## SiH2(NEt2)2 adsorbed on bare monoclinic ZrO2(-111), 0.75 intact molecules per nm²
r2SCAN+rVV10 results
shortest bond from adsorbate N to surface Zr: 2.50 Å
shortest bond from adsorbate H to surface Zr: 2.12 Å
shortest bond from adsorbate Si to surface O: 1.72 Å
largest change in Si-N bond length on adsorption: 0.123 Å
largest change in Si-H bond length on adsorption: 0.107 Å
largest change in C-N bond length on adsorption: 0.042 Å